| formula | system | theory | remark | result |
|---|---|---|---|---|
| amorphous Si<sub>2</sub>N<sub>2</sub>O surface bearing 1.7 NH<sub>2</sub> groups, 3.4 OH groups and 3.4 NH groups per square nanometer | etch step (*O)SiF3 + HCl(g) → *OH + SiClF3(g) (HCl breaking the last Si-O back bond; once the site has reacted with 2 HF; the site also has a dative bond to *NH2), the Si atom with initial neighbours F 1.64 Å, F 1.64 Å, F 1.67 Å, N 1.75 Å, O 1.77 Å, cleaving its 1.77 Å bond, 1.18 nm² slab cell | rev-vdW-DF2//r2SCAN+rVV10 | r2SCAN+rVV10 missed its lab check on barriers; a higher saddle may lie on the way; its edge-sharing tetrahedra may be unusually reactive; one patch of a glass that a learned potential made; one site of one small amorphous model; the reference surface relaxed to a lower form; the surface is metastable, as it has a lower form | TS energy relative to isolated reactants 2.13 eV |
| (101) surface of α-cristobalite SiO<sub>2</sub> with a single-silanol density of 4.9 nm⁻² | etch step (*O)SiF3 + HCl(g) + NH3(g) → *OH + NH3(g) + SiClF3(g) (HCl breaking the last Si-O back bond, with NH3 as the proton's relay; once the site has reacted with 2 HF), 1.63 nm² slab model | HSE06-D3(BJ)//r2SCAN+rVV10 | r2SCAN+rVV10 missed its lab check on barriers; a higher saddle may lie on the way; the saddle covers only a later part of the step | TS energy relative to isolated reactants -0.35 eV |
| amorphous Si<sub>40</sub>C<sub>44</sub>H<sub>60</sub> (SiC:H, [H] = 42 at.%) | reaction Si-H + CH3OH → Si-OCH3 + H2 of one molecule with one Si-H bond, one representative bond, length 1.49 Å, reacting Si center with 1 H and 3 C neighbors, departing H with 1 Si | r2SCAN on r2SCAN+rVV10 geometries | barely checked against measurements; the glass is a bond-switching model; probably about 0.2 eV too low, to judge by coupled cluster on molecules | saddle-point energy (isolated molecule + pristine glass taken as zero) 2.88 eV; energy barrier relative to the most stable pre-reaction complex at the bond 1.91 eV |
| amorphous SnO<sub>2</sub> network | reaction Sn-O + H2O → Sn-OH + H-O of one molecule with one Sn-O bond, min. found across such bonds | PBE0-D3(BJ) on r2SCAN+rVV10 geometries | barely checked against measurements; a learned potential made the glass; probably about 0.2 eV too low, to judge by coupled cluster on molecules; the search is unsure in glasses with a metal; the molecule may have easier ways to react; the attacked bond doesn't fully break | saddle-point energy (isolated molecule + pristine glass taken as zero) -0.78 eV |
| Si<sub>28</sub>B<sub>6</sub>P<sub>4</sub>O<sub>75</sub> model of BPSG with three B and two P for every 14 Si | reaction Si-O + HCl → Si-Cl + H-O of one molecule with one Si-O bond, one bond chosen as representative, 1.6 Å long, coordination 4 O at the attacked Si and 2 Si at the leaving O, angle at that O 138° | PBE0-D3(BJ) on r2SCAN+rVV10 geometries | barely checked against measurements; the glass is a bond-switching model; probably about 0.2 eV too low, to judge by coupled cluster on molecules; the attacked bond doesn't fully break | saddle-point energy (isolated molecule + pristine glass taken as zero) 1.61 eV; energy barrier relative to the most stable pre-reaction complex at the bond 2.00 eV |
| B-doped silica glass with B/Si = 4/15 (simulated as Si<sub>30</sub>B<sub>8</sub>O<sub>72</sub>) | reaction Si-O + H2 → Si-H + H-O of one molecule with one Si-O bond, min. found across such bonds | rev-vdW-DF2 on r2SCAN+rVV10 geometries | barely checked against measurements; the glass is a bond-switching model; probably about 0.2 eV too low, to judge by coupled cluster on molecules | saddle-point energy (isolated molecule + pristine glass taken as zero) 2.10 eV |
| OH-containing amorphous SiO<sub>2</sub> (OH/Si molar ratio 1/6, cell composition Si<sub>36</sub>O<sub>75</sub>H<sub>6</sub>) | reaction Si-OH + CH3OH → Si-OCH3 + H2O of one molecule with one Si-OH bond, one representative site: d(Si–O) = 1.61 Å, ∠Si–O–H = 122°, attacked Si neighbors 4 O, leaving O neighbors 1 H + 1 Si | rev-vdW-DF2 on r2SCAN+rVV10 geometries | barely checked against measurements; the glass is a bond-switching model; probably about 0.2 eV too low, to judge by coupled cluster on molecules; the highest of 2 saddles | saddle-point energy (isolated molecule + pristine glass taken as zero) 1.10 eV; energy barrier relative to the most stable pre-reaction complex at the bond 1.07 eV |
| porous organosilicate glass (SiCOH) with a CH3:Si ratio of 2:3 (Si<sub>27</sub>C<sub>18</sub>O<sub>45</sub>H<sub>54</sub> model) | reaction Si-O + CH3OH → Si-OCH3 + H-O of one molecule with one Si-O bond, one scissile bond of 1.61 Å selected for a low-lying transition state, with 4 O around the target Si and 2 Si around the leaving O, whose other bond is at 148° to it | r2SCAN+rVV10 | barely checked against measurements; the glass is a bond-switching model; probably about 0.2 eV too low, to judge by coupled cluster on molecules | saddle-point energy (isolated molecule + pristine glass taken as zero) 0.73 eV; energy barrier relative to the most stable pre-reaction complex at the bond 1.10 eV |
| otherwise clean AlN(10-10) surface | reaction Mg(C5H5)2(g) + NH2* → NH(MgC5H5)* + C5H6(g) (exchange with a surface group; the two bonds swap partners) at a surface Al atom, with an H-terminated N neighbour, 1.23 nm² supercell | rev-vdW-DF2//r2SCAN+rVV10 | not checked against measurements; a higher saddle may lie on the way; a lower path may exist; crowded by its periodic images | E<sub>TS</sub> relative to separated reactants -0.34 eV; activation energy of the reverse reaction starting from the adsorbed products 0.11 eV |
| amorphous SiBCN (hydrogen content 8 at.%, cell composition Si<sub>28</sub>B<sub>24</sub>N<sub>54</sub>C<sub>8</sub>H<sub>10</sub>) | reaction Si-N + CH3OH → Si-OCH3 + H-N of one molecule with one Si-N bond, one typical bond, r = 1.75 Å, θ(Si–N–Si) = 99°/125° to it, nearest neighbors of attacked Si: 4 N, of leaving N: 3 Si | PBE0-D3(BJ) on r2SCAN+rVV10 geometries | barely checked against measurements; the glass is a bond-switching model; other bonds change too; this glass's gap and easiest reactions may be those of defects; probably about 0.2 eV too low, to judge by coupled cluster on molecules; the attacked bond doesn't fully break | saddle-point energy (isolated molecule + pristine glass taken as zero) 2.96 eV; energy barrier relative to the most stable pre-reaction complex at the bond 3.87 eV |
| Si<sub>46</sub>N<sub>32</sub>C<sub>26</sub>H<sub>28</sub> model of a-SiCN:H at 21 at% H | reaction Si-H + HCl → Si-Cl + H2 of one molecule with one Si-H bond, single typical site, bond length 1.49 Å, target Si coordination: 1 H, 1 N, 2 C, leaving H coordination: 1 Si | rev-vdW-DF2 on r2SCAN+rVV10 geometries | barely checked against measurements; the glass is a bond-switching model; other bonds change too; this glass's gap and easiest reactions may be those of defects; probably about 0.2 eV too low, to judge by coupled cluster on molecules | saddle-point energy (isolated molecule + pristine glass taken as zero) 1.16 eV; energy barrier relative to the most stable pre-reaction complex at the bond 0.51 eV |
| amorphous GeS2 | reaction Ge-S + HCl → Ge-Cl + H-S of one molecule with one Ge-S bond, mean over 3 typical bonds | PBE0-D3(BJ) on r2SCAN+rVV10 geometries | barely checked against measurements; a learned potential made the glass; probably about 0.2 eV too low, to judge by coupled cluster on molecules; at some sites a higher saddle may lie on the way | saddle-point energy (isolated molecule + pristine glass taken as zero) 1.03 eV; energy barrier relative to the most stable pre-reaction complex at the bond 1.24 eV |
| amorphous As<sub>2</sub>Se<sub>3</sub> network | reaction As-Se + HF → As-F + H-Se of one molecule with one As-Se bond, one bond chosen as representative, 2.41 Å long, coordination 3 Se at the attacked As and 2 As at the leaving Se, angle at that Se 94° | PBE0-D3(BJ) on r2SCAN+rVV10 geometries | barely checked against measurements; a learned potential made the glass; probably about 0.2 eV too low, to judge by coupled cluster on molecules; the highest of 2 saddles | saddle-point energy (isolated molecule + pristine glass taken as zero) 1.21 eV; energy barrier relative to the most stable pre-reaction complex at the bond 1.57 eV |
| Si(110) with a full layer of F, one on each top Si atom | etch step (*Si)SiF3 + Cl(g) → *Si• + SiClF3(g) (Cl• breaking the last Si-Si back bond; once the site has reacted with 2 F2), A = 1.25 nm² per surface cell | rev-vdW-DF2//r2SCAN+rVV10 | r2SCAN+rVV10 missed its lab check on barriers; a barrierless path may exist; semilocal DFT tends to lower or remove radicals' barriers; without the halogen atom's spin-orbit coupling | transition state energy with respect to the separated reactants -0.08 eV |
| amorphous Ta<sub>3</sub>N<sub>5</sub> network | reaction Ta-N + CH3OH → Ta-OCH3 + H-N of one molecule with one Ta-N bond, at one 2.11 Å bond chosen for a low-lying TS, where the attacked Ta has 6 N neighbors and the leaving N has 4 Ta, at 95°, 119° and 148° to the bond | rev-vdW-DF2 on r2SCAN+rVV10 geometries | barely checked against measurements; a learned potential made the glass; other bonds change too; probably about 0.2 eV too low, to judge by coupled cluster on molecules; the search is unsure in glasses with a metal; the attacked bond doesn't fully break | saddle-point energy (isolated molecule + pristine glass taken as zero) 1.30 eV; energy barrier relative to the most stable pre-reaction complex at the bond 0.56 eV |
| amorphous LaAlO3 | reaction La-O + H2 → La-H + H-O of one molecule with one La-O bond, at one 2.22 Å bond picked for a low product, with the attacked La bonded to 6 O, and the leaving O to 3 La at angles of 118° and 127° to the bond | rev-vdW-DF2 on r2SCAN+rVV10 geometries | barely checked against measurements; a learned potential made the glass; probably about 0.2 eV too low, to judge by coupled cluster on molecules; the search is unsure in glasses with a metal; the attacked bond doesn't fully break | saddle-point energy (isolated molecule + pristine glass taken as zero) 0.63 eV; energy barrier relative to the most stable pre-reaction complex at the bond 0.51 eV |
| amorphous La<sub>2</sub>Si<sub>2</sub>O<sub>7</sub> network | reaction Si-O + NH3 → Si-NH2 + H-O of one molecule with one Si-O bond, one representative site: d(Si–O) = 1.71 Å, attacked Si neighbors 4 O, leaving O neighbors 2 Si + 1 La, ∠Si–O–X = 88°, 127° from this bond | r2SCAN+rVV10 | barely checked against measurements; a learned potential made the glass; other bonds change too; probably about 0.2 eV too low, to judge by coupled cluster on molecules; the search is unsure in glasses with a metal; the highest of 2 saddles; includes a lasting rearrangement of the glass; a higher saddle may lie on the way | saddle-point energy (isolated molecule + pristine glass taken as zero) 1.96 eV |
| amorphous HfSiO<sub>4</sub> network | reaction Si-O + NH3 → Si-NH2 + H-O of one molecule with one Si-O bond, one bond chosen as representative, 1.62 Å long, coordination 4 O at the attacked Si and 2 Si at the leaving O, angle at that O 133° | PBE0-D3(BJ) on r2SCAN+rVV10 geometries | barely checked against measurements; a learned potential made the glass; other bonds change too; probably about 0.2 eV too low, to judge by coupled cluster on molecules; the search is unsure in glasses with a metal; a higher saddle may lie on the way; the search may have missed a lower form | saddle-point energy (isolated molecule + pristine glass taken as zero) 0.81 eV |
| amorphous SiOCN (hydrogen content 11 at.%, cell composition Si<sub>40</sub>O<sub>40</sub>N<sub>18</sub>C<sub>10</sub>H<sub>14</sub>) | reaction Si-N + H2S → Si-SH + H-N of one molecule with one Si-N bond, single site selected for a low product, r(Si–N) = 1.75 Å, 2 O + 2 N on the attacked Si, 3 Si on the leaving N, angles to the bond 125°/126° | r2SCAN on r2SCAN+rVV10 geometries | barely checked against measurements; the glass is a bond-switching model; probably about 0.2 eV too low, to judge by coupled cluster on molecules | saddle-point energy (isolated molecule + pristine glass taken as zero) 1.37 eV; energy barrier relative to the most stable pre-reaction complex at the bond 1.62 eV |
| bare θ-TaN(0001), ending in Ta | etch step NF3(g) → 2 F (each on 3 Ta) + NF (on 3 Ta) (NF3 breaking its N-F bond), 0.89 nm² cell | r2SCAN+rVV10 | not checked against measurements; its electronic state is in doubt; the surface is metastable, as it has a lower form | transition state energy with respect to the separated reactants -0.52 eV |
| Si<sub>52</sub>N<sub>56</sub>H<sub>16</sub> supercell representing Si-rich amorphous SiN:H with 13 at% H | reaction Si-Si + NH3 → Si-NH2 + H-Si of one molecule with one Si-Si bond, attack on Si bonded to 3 N and 1 Si at one representative 2.34 Å bond, displacing Si bonded to 2 N and 2 Si at 98°, 118° and 121° to the breaking bond | r2SCAN on r2SCAN+rVV10 geometries | barely checked against measurements; the glass is a bond-switching model; other bonds change too; probably about 0.2 eV too low, to judge by coupled cluster on molecules; leaves out any barrier to the bond's final parting | saddle-point energy (isolated molecule + pristine glass taken as zero) 2.66 eV |
| amorphous MgSiO<sub>3</sub> network | reaction Si-O + H2 → Si-H + H-O of one molecule with one Si-O bond, at one 1.56 Å bond of the attacked SiO4 unit, selected for low transition-state energy, the leaving O bridging 1 Si and 1 Mg at an angle of 144° | PBE0-D3(BJ) on r2SCAN+rVV10 geometries | barely checked against measurements; a learned potential made the glass; probably about 0.2 eV too low, to judge by coupled cluster on molecules; the search is unsure in glasses with a metal; the attacked bond doesn't fully break | saddle-point energy (isolated molecule + pristine glass taken as zero) 1.56 eV |
| amorphous GeO<sub>2</sub> network | reaction Ge-O + NH3 → Ge-NH2 + H-O of one molecule with one Ge-O bond, min. found across such bonds | rev-vdW-DF2 on r2SCAN+rVV10 geometries | barely checked against measurements; a learned potential made the glass; probably about 0.2 eV too low, to judge by coupled cluster on molecules; not counting bonds whose product is barely a minimum | saddle-point energy (isolated molecule + pristine glass taken as zero) -0.13 eV |
| a-Si<sub>3</sub>N<sub>4</sub> with 4.3 NH<sub>2</sub>/nm² and 4.3 NH/nm² | etch step (*N)2(*NH)SiF + HCl(g) → (*N)2SiClF···*NH2 (HCl adding across the Si-N back bond (to *NH)), Si with F at 1.61 Å and N at 1.70, 1.78 and 1.82 Å in the initial state, 1.16 nm² per cell | RPBE//r2SCAN+rVV10 | r2SCAN+rVV10 missed its lab check on barriers; a barrierless path may exist; a higher saddle may lie on the way; its edge-sharing tetrahedra may be unusually reactive; one patch of a glass that a learned potential made; one site of one small amorphous model; other bonds change too; the surface is metastable, as it has a lower form | TS energy relative to isolated reactants 0.71 eV; activation energy of the reverse reaction 2.69 eV |
| amorphous TiSi2O6 | reaction Si-O + H2O → Si-OH + H-O of one molecule with one Si-O bond, at one 1.61 Å bond picked as typical, with the attacked Si bonded to 4 O, and the leaving O to 1 Si and 1 Ti at an angle of 139° to the bond | r2SCAN+rVV10 | barely checked against measurements; a learned potential made the glass; other bonds change too; probably about 0.2 eV too low, to judge by coupled cluster on molecules; the search is unsure in glasses with a metal; the attacked bond doesn't fully break; a higher saddle may lie on the way; counted from a lower form of the glass | saddle-point energy (isolated molecule + pristine glass taken as zero) 0.80 eV |
| organosilicate glass (SiCOH) with CH3/Si = 1 (Si<sub>22</sub>C<sub>22</sub>O<sub>33</sub>H<sub>66</sub> model) | reaction Si-CH3 + CH3OH → Si-OCH3 + CH4 of one molecule with one Si-CH3 bond, for one 1.84 Å Si–C bond selected for low transition-state energy, attacked Si coordinated by 3 O and 1 C, leaving C by 3 H and 1 Si, at 111°, 111° and 112° to the breaking bond | r2SCAN on r2SCAN+rVV10 geometries | barely checked against measurements; the glass is a bond-switching model; probably about 0.2 eV too low, to judge by coupled cluster on molecules | saddle-point energy (isolated molecule + pristine glass taken as zero) 1.79 eV; energy barrier relative to the most stable pre-reaction complex at the bond 2.07 eV |
| amorphous Si4O5N2 | reaction Si-N + HCl → Si-Cl + H-N of one molecule with one Si-N bond, at one 1.62 Å bond picked for a low transition state, with the attacked Si bonded to 4 N, and the leaving N to 2 Si at an angle of 142° to the bond | r2SCAN on r2SCAN+rVV10 geometries | barely checked against measurements; a learned potential made the glass; probably about 0.2 eV too low, to judge by coupled cluster on molecules; the attacked bond doesn't fully break | saddle-point energy (isolated molecule + pristine glass taken as zero) -0.10 eV |